Simulation summary

Calculations on the N-Ga pair (NO–GaZr) in monoclinic zirconia (charge -1, spin 1/2, on the O site with 3 Zr at a mean 2.09 Å, about C1 symmetry, nucleus: Zr with 6 O at 2.05 to 2.30 Å and 1 N at 2.21 Å, 2.21 Å from the atom with the most spin) with HSE06 (remark: this charge is never the stable one; the isotropic part is numerically unsure by about 3 MHz; the isotropic part lacks core polarization) yield a principal ⁹¹Zr hyperfine value (smallest in size) of 12.5 MHz, a principal ⁹¹Zr hyperfine value (middle in size) of 13.4 MHz and a principal ⁹¹Zr hyperfine value (largest in size) of 14.7 MHz.